First-principles data

According to rev-vdW-DF2, Al3As8B5 (Pm) has a lattice constant a of 8.419 Å, a lattice constant b of 3.487 Å, a lattice constant c of 9.306 Å, a density of 4.468 g/cm³, a mean distance to the nearest neighbour of 2.081 Å and a β of the conventional cell of 92.56 °.
According to LDA, MgZnO2 (P3m1) (+3% biaxial strain in the (11-20) plane, other dimensions held) has an energy relative to the unstrained cell of 18.49 meV/atom and a mean in-plane stress, positive in tension of 8.161 GPa.
According to HSEsol, Cr3Hf3N8Nb2 (Pm) has a calculated band gap of 0.00 eV.
According to PBE, AlGaN2 (P3m1) has a static permittivity of 9.7.